Simulation summary

- tetragonal N2SnSr (I-42d): DFT (r2SCAN) principal EFG component V_zz at the Sr site 10.6 ×10²¹ V/m², electric field gradient asymmetry η at the strontium nucleus 0.00, magnitude of the Sr quadrupole coupling constant 78.1 MHz, highest Sr NQR frequency 13.0 MHz, principal EFG component V_zz at the Sn site 8.43 ×10²¹ V/m², electric field gradient asymmetry η at the tin nucleus 0.00
- tetragonal CoO4Sb2 (P4_2/m): r²SCAN+U principal EFG component V_zz at the Co site 9.81 ×10²¹ V/m², electric field gradient asymmetry η at the cobalt nucleus 0.27, magnitude of the Co quadrupole coupling constant 99.7 MHz, highest Co NQR frequency 21.2 MHz
- triclinic Ag3Al2Au7 (P-1): DFT (r2SCAN) principal EFG component V_zz at the Al site -2.29 ×10²¹ V/m², electric field gradient asymmetry η at the aluminum nucleus 0.22, magnitude of the Al quadrupole coupling constant 8.12 MHz, highest Al NQR frequency 2.41 MHz
- tetragonal InPd15Y4 (P4/mmm): DFT (r2SCAN) enthalpy of formation -0.8 eV per atom
- tetragonal La4Pt (I4/m): DFT (r2SCAN) average atomic basin volume of lanthanum from Bader analysis 33.1 Å3, average atomic basin volume of platinum from Bader analysis 34.0 Å3
- monoclinic AuCa3Sr (P2_1/m): DFT (r2SCAN) shortest Ca–Au bond length 2.96 Å, shortest Sr–Au bond length 3.32 Å
- orthorhombic AgLa7Pt5 (Cmcm): DFT (r2SCAN) average Bader charge of La 1.44 e, average Bader charge of Pt -1.72 e, average Bader charge of Ag -1.51 e
- tetragonal Ag2S4SnY (I-4m2): DFT (r2SCAN) enthalpy of formation -0.9 eV per atom
- hexagonal Cs6S4Ti (P6_3mc): r²SCAN+rVV10 CBM effective mass 4.00 m0
- monoclinic BrNbO8Pb2Se2 (P2_1): DFT (r2SCAN) calculated bandgap 2.5 eV
- orthorhombic C4H8BrNO2 (P2_12_12_1): r²SCAN+SOC spin-orbit-induced spin splitting in the valence band 28 meV, spin-splitting parameter α of the valence band 0.17 eV Å, magnitude of the conduction-band spin splitting 0.00 meV
- rhombohedral BInLa2Pt6 (R-3m): DFT (r2SCAN) average Bader charge of La 1.69 e, average Bader charge of Pt -0.73 e, average Bader charge of In 0.66 e, average Bader charge of B 0.36 e